Formula  Space group  Case  Method  Remark  Result
β-CsBiS2  P21/c  (001)-oriented surface, film 3.6 angstroms in thickness  DFT (r2SCAN)  -  electron affinity 2.10 eV
HfIrIn  P-62m  neutral Ir on the In site, supercell size: 27 atoms, reference: pure elements  DFT (r2SCAN)  -  ΔEf 0.82 eV
Ta3NbMo4  P4/mmm  -  DFT (PBEsol)  -  average DOS within approximately ±0.4 eV of the Fermi level 0.683 states/eV per atom
Ge2BiGaTe5  R3m  Al incorporated on the Ge sublattice (site 1 of 2), dopant: Al, 12.5%  rVV10  -  average DOS within approximately ±0.4 eV of the Fermi level 0.364 states/eV per atom
Y8S7  I4/mmm  neutral S-site vacancy (site 3 of 3), 30-atom host supercell, S-rich regime  hybrid DFT (HSE06)  doubtful: it includes the strain energy of another functional's geometry  ΔEf 4.30 eV
MgRuCoSi  F-43m  (110)-oriented surface, film 10.3 angstroms in thickness  r2SCAN+rVV10  -  average DOS within approximately ±0.2 eV of the Fermi level 0.642 states/eV per atom
Mg3CdZn3O7  Cm  neutral Mg-site vacancy (site 1 of 3), supercell size: 28 atoms, reference: pure elements  vdW-DF2  doubtful: it includes the strain energy of another functional's geometry  ΔEf 8.51 eV
Nb2Ir2In  P4/mbm  (100)-oriented surface, film 3.8 angstroms in thickness  hybrid DFT (HSE06)  -  average DOS within approximately ±0.2 eV of the Fermi level 0.690 states/eV per atom